Task: estimate the r2SCAN result for a complex of an O-on-C substitution and a N-on-C substitution in 4H-SiC (space group P6₃mc) (4H polytype, charge +1, on the C site with 4 Si at 1.89 Å) (remark: such values missed their lab check).
Answer: initial-state C 1s binding-energy shift from the perfect crystal (mean over 2 atoms 2.5 Å from the defect's centre) 0.40 eV, initial-state C 1s binding-energy shift from the perfect crystal (mean over 2 atoms 3.5 Å from the defect's centre) 0.70 eV, initial-state C 1s binding-energy shift from the perfect crystal (one atom 3.7 Å from the defect's centre) 0.24 eV, initial-state C 1s binding-energy shift from the perfect crystal (one atom 3.8 Å from the defect's centre) 0.26 eV, initial-state C 1s binding-energy shift from the perfect crystal (mean over 2 atoms 4.1 Å from the defect's centre) 0.53 eV and initial-state C 1s binding-energy shift from the perfect crystal (one atom 4.4 Å from the defect's centre) 0.20 eV